DFT results

We ran LAK on r²SCAN geometries on an O atom (bonded to 1 In and 3 Zn; 3.63 Å from the defect) at interstitial H (charge +1; as a hydroxyl; nearest metals Ga at 2.4 Å, Ga at 2.5 Å, In at 2.5 Å, In at 2.6 Å and Zn at 3.3 Å) in InGaZnO4 in the amorphous state (remark: such values missed their lab check; a learned potential made the glass) and found that its quadrupole coupling C_Q of ¹⁷O is 1.81 MHz. We ran transition-state theory on ωB97M-V//r²SCAN+rVV10 on the reaction O-H* + HfCl4 → O-HfCl3* + HCl at a full inhibitor layer of acetylacetone (enol) (bound by Hacac + OH* → C5H7O2* + H2O; 2.0 per nm²), less one molecule per cell, on amorphous TiO2 with 4.1 OH/nm² (10 Pa gas pressure, 1.46 nm² cell) (remark: not checked against measurements; one patch of a glass that a learned potential made; with estimated vibrations) and found that its log10 of the net rate per site in s⁻¹, ignoring competing reactions (150 °C) is 1.8, its log10 of the net rate per site in s⁻¹, ignoring competing reactions (250 °C) is 3.7 and its log10 of the net rate per site in s⁻¹, ignoring competing reactions (350 °C) is 4.1. We ran PBE0-D3(BJ)//ωB97X-D3(BJ) on the gas-phase dissociative electron attachment e⁻ + SbCl2(NMe2) → SbCl(NMe2)⁻ + Cl (remark: not checked against measurements) and found that its thermochemical threshold energy at 0 K is 2.02 eV. We ran DD-r²SCAN on the (Ti_Hf–C_O) defect complex in o-hafnium oxide [Pca21] (global-minimum configuration found for each charge state) (remark: its two charges lie on unlike sites or axes; not checked against measurements) and found that its transition level above valence band (+2/-2) is 3.71 eV, its pressure coefficient of the transition level's height above the valence band (+2/-2) is 7 meV/GPa and its pressure coefficient of the transition level's depth below the conduction band (+2/-2) is 4 meV/GPa. When interstitial N at the 1/2⟨110⟩ 60° dislocation in copper (Cu) [Fm-3m] (slip vector 1/2⟨110⟩ on (111), line sense along ⟨110⟩, one defect per 7.6 Å of dislocation length) is calculated with RPBE on PBEsol geometries (remark: the same calculation in r2SCAN missed its lab check), the binding energy to the dislocation (positive if they attract) is 0.37 eV. When perovskite CaTiO3 with 7 Ti replaced by Zr in a supercell of 8 formula units (one SQS realization, zero-stress geometry, s.g. P-1) is calculated with PBEsol (remark: not checked against measurements), the theoretical band gap is 3.28 eV. We ran harmonic transition-state theory on RPBE//rev-vdW-DF2 on the elementary step *N(CH3)2 → *CH3NCH2 + *H over Sc/Si-terminated ScSi(010) (lattice parameters ordered c < a < b) and found that its log10 of the forward rate constant in s⁻¹ (200 °C) is 2.3, its log10 of the forward rate constant in s⁻¹ (300 °C) is 4.2 and its log10 of the forward rate constant in s⁻¹ (400 °C) is 5.5. When a Si vacancy with added 2 H near the interface of SiO2 on 4H-SiC(11-20) (2.3 Å into the 4H-SiC from interface 1) is calculated with r2SCAN (remark: one site in one model; not checked against measurements), the binding energy (positive if bound) relative to 2 separate atoms of interstitial H 6.8 Å into the 4H-SiC (Fermi level at the CBM of 4H-SiC) is 6.10 eV. When Au–S bond cleavage on electron attachment to gas-phase AuS giving S⁻ and neutral Au is calculated with PBE0-D3(BJ)//ωB97X-D3(BJ) (remark: not checked against measurements; includes a large, rough spin-orbit shift), the thermochemical threshold energy at 0 K is 0.68 eV. When the reaction O-H* + Hf(NMe2)4 → O-Hf(NMe2)3* + HNMe2 (Hf(NMe2)4 = tetrakis(dimethylamido)hafnium) on β-Si3N4(0001) with 6.0 OH and 6.0 NH per nm² (1.50 nm² cell) is calculated with optB88-vdW//r²SCAN+rVV10 (remark: not checked against measurements; the slab has a lower form), the reaction energy (from the separated reactants to the adsorbed products) is -2.01 eV, the reaction energy (from the separated reactants to the separated products) is -1.69 eV and the desorption energy of the gaseous product is 0.32 eV. When an N dangling bond (backed by three Ga) near the interface of SiO2 on the polar faces of GaN (0.8 Å into the GaN from interface 2, the N face, (000-1), of GaN against SiO2, total charge +1, reaction: N-H + H on an anion → bare N + H2) is calculated with r2SCAN (remark: one path at one site in one model; not checked against measurements), the energy of the initial state relative to the neutral dangling bond alone, H2 in the gas and a hole at the valence edge of GaN is -4.15 eV. We ran HSE06 on a Si vacancy near the interface of HfO2/SiO2 on Si0.75Ge0.25(001) strained to Si (7.3 Å into the Si0.75Ge0.25 from interface 1, the upper (001) face of Si0.75Ge0.25 against SiO2, at a site bonded to 2 Ge + 2 Si) (remark: one site in one model; a metastable level; not converged with the cell's size; this method missed its lab check) and found that its vertical level above valence band of Si0.75Ge0.25 (charge 0 to -1) is 0.69 eV, its relaxation energy after the vertical transition (charge 0 to -1) is 0.33 eV, its vertical level above valence band of Si0.75Ge0.25 (charge -1 to 0) is 0.16 eV, its relaxation energy after the vertical transition (charge -1 to 0) is 0.19 eV and its mass-weighted displacement ΔQ between the charge states (0/-1) is 3.9 amu^½ Å. When Si(110), with one H on each top Si atom, after replacing 2.4 H per nm² by Cl (1.25 nm² cell) is calculated with RPBE//r²SCAN+rVV10 (remark: r2SCAN+rVV10 missed its lab check on level shifts), the shift of the vacuum level from the unmodified surface (against the potential deep in the slab) is 0.45 eV. When the process BH2F(g) + e⁻ → BH2(g) + F⁺(g) + 2e⁻ is calculated with r²SCAN-D4//ωB97X-D3(BJ) (remark: not checked against measurements), the thermochemical threshold energy at 0 K is 24.64 eV. We ran r2SCAN on S on O's site at the inversion domain boundary of the type IDB* on (10-10) in ZnO [P63mc] (charge 0) (remark: not checked against measurements) and found that its segregation energy (on the site nearest the fault plane, negative if bound) is 0.059 eV and its segregation energy (on the lowest site near the fault, negative if bound) is -0.007 eV. When ruthenium aluminide (RuAl) [Pm-3m] (tensile axis ∥ [221], all other σ_ij = 0) is calculated with PBEsol (remark: the same calculation in r2SCAN missed its lab check; in r2SCAN an instability sets in before the peak), the ideal tensile strength (first peak of the true stress) is 26.4 GPa. We ran PBEsol on HSE06 geometries on the Ga_Si defect in alpha-quartz silica (charge 0, spin 1/2, about C1 symmetry, nucleus: Si with 4 O at 1.59 to 1.69 Å, 1.69 Å from the atom with the most spin) (remark: HSE06, which gave the structure, may spread the hole too far; the isotropic part lacks core polarization) and found that its isotropic ²⁹Si hyperfine coupling a is 24.5 MHz and its axial ²⁹Si hyperfine coupling b (A∥ = a + 2b) is -0.57 MHz. When the F_O defect in corundum (alumina) (charge state +1, C2 symmetry) is calculated with HSE06 at r²SCAN's lattice, the mean distance from F to 2 Al neighbours (for the defect's F) is 1.938 Å. We ran rev-vdW-DF2 on a single Si dopant replacing a host atom 2.2 Å under the Ti(0001) surface (remark: magnetic, but relaxed without spin) and found that its height of Si above the clean surface's top atoms is -2.29 Å, its displacement of Si from the lattice site is 0.12 Å, its distance from Si to the nearest Ti is 2.69 Å, its Bader charge of Si is -1.73 e and its largest displacement of a host atom is 0.18 Å. We ran r2SCAN on heavily doped InP (F-43m) with 3.7% substitution of In by Sn ([Sn] = 7.3×10²⁰ cm⁻³) (neutral dopants in a periodic supercell, lattice constants fixed at the undoped r2SCAN+rVV10 values, without SOC) (remark: the same calculation in HSE06 missed its lab check) and found that its theoretical change in the band gap on doping (between the host-like band edges) is -0.121 eV. We ran rev-vdW-DF2 on CH2CH(ads) → CH2(ads) + CH(ads) on mixed-terminated (Co/Si) CoSi(100) (remark: not checked against measurements) and found that its reaction energy (each species adsorbed separately) is 0.70 eV. We ran r²SCAN+rVV10 on the reaction Al-N + HCl → Al-Cl + H-N of one molecule with one Al-N bond in AlN in the amorphous state (at one 1.86 Å bond picked for a low transition state and for a low product, with the attacked Al bonded to 4 N, and the leaving N to 4 Al at angles of 86°, 107° and 162° to the bond, in the product) (remark: a learned potential made the glass; other bonds change too; the molecule falls apart with no barrier; the attacked bond doesn't fully break) and found that its Bader charge of the attacked Al is 2.40 e, its Bader charge of the leaving N is -2.16 e, its Bader charge of the molecule's Cl is -0.93 e and its Bader charge of the transferred H is 0.45 e. We ran HSE06 on the Ni_i defect in 4H-silicon carbide (4H polytype, charge +2, spin 1, about C3v symmetry, nucleus: Si with 4 C at 1.87 to 1.93 Å, 3.78 Å from the atom with the most spin, mean of 3 alike) (remark: the isotropic part lacks core polarization) and found that its principal ²⁹Si hyperfine value (smallest in size) is -4.09 MHz, its principal ²⁹Si hyperfine value (middle in size) is -4.35 MHz and its principal ²⁹Si hyperfine value (largest in size) is -7.24 MHz. We ran r²SCAN+rVV10 on the reaction NH3(g) → NH2* + H* (dissociative adsorption; NH2 goes to the Ga atom and H to the N atom) at two bonded surface atoms (bare Ga and bare N) on clean GaN(10-10) (ε_∥ = −3.0%) (1.24 nm² slab cell) and found that its zero-point correction to the activation barrier (from the adsorbed state) is -0.14 eV, its zero-point correction to the transition-state energy (relative to the separated reactants) is -0.03 eV, its zero-point correction to the adsorption energy before reaction is 0.11 eV and its zero-point correction to the reaction energy (from the separated reactants to the product) is 0.12 eV. When the reaction Mo(N(CH3)2)* → Mo(CH3NCH2)* + H* on Si-terminated Mo3Si(110) is calculated with harmonic transition-state theory on RPBE//rev-vdW-DF2 (remark: the barrier may be too low, as DFT didn't follow the whole path), the log10 of the forward rate constant in s⁻¹ (200 °C) is 8.6, the log10 of the forward rate constant in s⁻¹ (300 °C) is 9.4, the log10 of the forward rate constant in s⁻¹ (400 °C) is 9.9 and the log10 of the backward rate constant in s⁻¹ (300 °C, per site at unit coverages) is 13.1. We ran RPBE ΔSCF on r²SCAN+rVV10 geometries on a surface Si atom (bonded to 2 Si and 4 Ti, and to Mo of the adsorbate; 0.1 Å below the adsorbate-free surface's top heavy atom; one of 2 alike) beside reacted MoF6 (split into F4Mo (on Si and Ti) and 2 × F (on Ti)) on bare (001) surface of C54-TiSi2 (coverage = 0.64/nm2) (remark: its lab check passed, but had no case like this; the thin slab distorts; the surface is metastable, as it has a lower form; other products may be lower) and found that its core-level Si 2p3/2 binding energy (from the Fermi level, calibrated to one measured line) is 99.21 eV and its core-level Si 2p3/2 binding-energy shift (relative to the substrate's own line) is 0.13 eV. We ran transition-state theory on rev-vdW-DF2//r²SCAN+rVV10 on the reaction MoO2Cl2 → MoOCl* + O* + Cl* (in which further bonds part too) on bare ruthenium(0001) (10 Pa gas pressure, 1.01 nm² cell) (remark: this method missed its lab check on sticking probabilities; a higher saddle may lie on the way; the adsorbed molecule has a nearly broken bond; the saddle may be that of another motion; with estimated vibrations) and found that its log10 of the rate constant of the reaction from the adsorbed state in s⁻¹ (250 °C) is 7.6. When an ordered monolayer of the alkyne C14H26 (R-C≡CH → RCC* + ½ H2, R = dodecyl) on bare Co(0001) (4.76 molecules per nm², 1 per cell) is calculated with optB88-vdW on rev-vdW-DF2 geometries (remark: this kind of calculation missed its lab check; such changes were mostly too negative; noisy by about 0.05 eV), the change in work function on coating is -1.34 eV. When the 21 O atoms (those within 4 Å of the defect) at an O vacancy holding one H (charge -1; as H on metal; the missing O was bonded to 1 Ga and 3 Zn; nearest metals Ga at 1.6 Å, Zn at 1.6 Å, Ga at 2.0 Å, Ga at 3.2 Å and Ga at 3.3 Å) in amorphous In-Ga-Zn oxide (In:Ga:Zn = 1:3:2) is calculated with r2SCAN (remark: not checked against measurements; a learned potential made the glass; it may ionize in a larger cell; metals trap two of the electrons, and in HSE06 such forms are almost never as stable as charge +1; without the cell's charged background, about 0.2 eV higher per unit of positive charge), the mean initial-state O 1s binding-energy shift (relative to the same atoms without the defect) is -0.10 eV. We ran HSE06 on the H_i defect in zinc-blende boron nitride (charge 0, spin 1/2, about C3v symmetry, nucleus: B with 4 N at 1.52 to 1.57 Å, 3.04 Å from the atom with the most spin, mean of 3 alike) and found that its quadrupole coupling eQVzz/h of ¹¹B is 0.25 MHz, its field-gradient asymmetry η is 0.89, its net spin on the atom (in its Voronoi cell) is 0.001 electrons, its net s spin on the atom (in its PAW sphere) is -0.001 electrons and its net p spin on the atom (in its PAW sphere) is -0.002 electrons. When the oxidation of GeH2(OH)–SiH3 (SiGe model cluster) at the Ge–Si bond by CH3COOOH(aq) (stepwise oxidation mechanism, 3 additional explicit waters, etchant concentration 1 mol/L) is calculated with ωB97M-V/C-PCM//B3LYP-D4 (remark: this method missed its lab check; the change with temperature is unreliable; ωB97M-V's barriers for Ge and SiGe are far above those from measured etch rates), the log10 of the Eyring rate per bond in s⁻¹ (80 °C, 1 mol/L of etchant) is -0.8. We ran harmonic transition-state theory on rev-vdW-DF2 on HCOOH(ads) → COOH(ads) + H(ads) on Mo(110) at a Cl precoverage of 5.3 nm⁻² (simulation cell of 1.12 nm² in the surface plane) (remark: this method missed its lab check on clean surfaces' barriers; the layer rearranges into a higher form than its reference, and a lower one may exist; the barrier may be too high, as the path starts above the reactants' lowest state) and found that its log10 of the forward rate constant in s⁻¹ (200 °C) is 10.5, its log10 of the forward rate constant in s⁻¹ (300 °C) is 11.0 and its log10 of the forward rate constant in s⁻¹ (400 °C) is 11.3.